{"formula": "Ta4Ir5Al", "sg": "Pmmm", "xc": "r²SCAN", "mean Bader charge (Ta) [e]": 1.36, "mean Bader charge (Ir) [e]": -1.48, "mean Bader charge (Al) [e]": 1.96}
{"formula": "Cs3Sr2I2Cl5", "sg": "I4/mmm", "xc": "r2SCAN+rVV10", "mean Bader charge (Cs) [e]": 0.86, "mean Bader charge (Sr) [e]": 1.59, "mean Bader charge (I) [e]": -0.80, "mean Bader charge (Cl) [e]": -0.84}
{"formula": "ZnTiMo(PO4)3", "sg": "R3c", "xc": "r2SCAN+U", "mean Bader charge (Zn) [e]": 1.48, "mean Bader charge (Ti) [e]": 2.47, "mean Bader charge (Mo) [e]": 2.13, "mean Bader charge (P) [e]": 3.90, "mean Bader charge (O) [e]": -1.48}
{"formula": "Mo3Mn3C", "sg": "Fd-3m", "xc": "r²SCAN", "mean Bader charge (Mo) [e]": 0.53, "mean Bader charge (Mn) [e]": 0.01, "mean Bader charge (C) [e]": -1.62}